DFT results

Q: What does PET-OMAD-S (machine-learned potential) give for CrB-type calcium monosilicide (+0.8% equibiaxial strain in (001))?
A: The E$_{strained}$ − E$_{unstrained}$ is 1.052 meV atom⁻¹ and the mean biaxial stress (tension positive) is 0.884 GPa.

Task: estimate the LDA result for ScInN2 (space group P-4m2) (+2% biaxial strain in the (001) plane, other dimensions held).
Answer: E$_{strained}$ − E$_{unstrained}$ 11.44 meV atom⁻¹ and mean biaxial stress (tension positive) 6.054 GPa

Task: estimate the Tersoff (force field) result for zinc blende SiGe (-1.5% biaxial strain in (001), no Poisson relaxation).
Answer: E$_{strained}$ − E$_{unstrained}$ 6.200 meV atom⁻¹ and mean biaxial stress (tension positive) -3.213 GPa

Q: What does PET-MAD-S 1.6 (machine-learned potential) give for α-quartz silica (space group P3$_1$21) (+1.2% uniaxial deformation along [0001])?
A: The E$_{strained}$ − E$_{unstrained}$ is 0.578 meV atom⁻¹ and the stress along the uniaxial loading direction (positive for tension) is 1.202 GPa.